DFT results

With r2SCAN+rVV10, we obtain for SrTeSe2 (Pm, No. 6) a mean Bader charge (Sr) of 1.53 e, a mean Bader charge (Te) of 0.21 e and a mean Bader charge (Se) of -0.87 e. With r²SCAN, we obtain for NiNb4Se8 (P63/mmc) a mean Bader charge (Ni) of 0.66 e, a mean Bader charge (Nb) of 1.43 e and a mean Bader charge (Se) of -0.80 e. Calculations on Sr2Mg3In2 (C2/m, No. 12) with r²SCAN yield a mean Bader charge (Sr) of 1.28 e, a mean Bader charge (Mg) of 0.84 e and a mean Bader charge (In) of -2.53 e. Calculations on U2Co3Si (P63/mmc, No. 194) with r²SCAN yield a mean Bader charge (U) of 0.91 e, a mean Bader charge (Co) of -0.54 e and a mean Bader charge (Si) of -0.18 e. With r2SCAN+rVV10, we obtain for Rb3MgCd2Br9 (P-3m1, No. 164) a mean Bader charge (Rb) of 0.88 e, a mean Bader charge (Mg) of 1.72 e, a mean Bader charge (Cd) of 1.11 e and a mean Bader charge (Br) of -0.73 e. With r²SCAN, we obtain for Ho2UO6 (Immm, No. 71) a mean Bader charge (Ho) of 2.24 e, a mean Bader charge (U) of 2.99 e and a mean Bader charge (O) of -1.24 e. Calculations on BaMnCl4 (I41/amd, No. 141) with r2SCAN+U+rVV10 yield a mean Bader charge (Ba) of 1.64 e, a mean Bader charge (Mn) of 1.42 e and a mean Bader charge (Cl) of -0.76 e. With r²SCAN, we obtain for MoRh6Ir2 (C2/m, No. 12) a mean Bader charge (Mo) of 1.11 e, a mean Bader charge (Rh) of -0.07 e and a mean Bader charge (Ir) of -0.34 e. Calculations on ScAuAl (Pnma, No. 62) with r²SCAN yield a mean Bader charge (Sc) of 1.62 e, a mean Bader charge (Au) of -3.11 e and a mean Bader charge (Al) of 1.49 e. Calculations on ordered SrGe1.5Si0.5 (Fmmm, No. 69) with r²SCAN yield a mean Bader charge (Sr) of 1.38 e, a mean Bader charge (Ge) of -0.76 e and a mean Bader charge (Si) of -0.49 e. Calculations on Ba4SnS5 (I4, No. 79) with r2SCAN+rVV10 yield a mean Bader charge (Ba) of 1.46 e, a mean Bader charge (Sn) of 0.97 e and a mean Bader charge (S) of -1.37 e. With r²SCAN, we obtain for La(SeO4)F (C2/m, No. 12) a mean Bader charge (La) of 2.36 e, a mean Bader charge (Se) of 3.04 e, a mean Bader charge (O) of -1.16 e and a mean Bader charge (F) of -0.77 e. With r²SCAN, we obtain for pentavanadium octasulfide (V5S8) (P-1, No. 2) a mean Bader charge (V) of 1.53 e and a mean Bader charge (S) of -0.95 e. Calculations on BiU3O4 (P4/mmm, No. 123) with r2SCAN+U yield a mean Bader charge (Bi) of -1.24 e, a mean Bader charge (U) of 2.21 e and a mean Bader charge (O) of -1.34 e. Calculations on Ba2Ag3AlGe4 (P-4m2, No. 115) with r²SCAN yield a mean Bader charge (Ba) of 1.27 e, a mean Bader charge (Ag) of -0.38 e, a mean Bader charge (Al) of 1.27 e and a mean Bader charge (Ge) of -0.67 e. With r²SCAN, we obtain for Ca2Pd3PtGa4 (P-4m2, No. 115) a mean Bader charge (Ca) of 1.44 e, a mean Bader charge (Pd) of -0.95 e, a mean Bader charge (Pt) of -1.07 e and a mean Bader charge (Ga) of 0.26 e.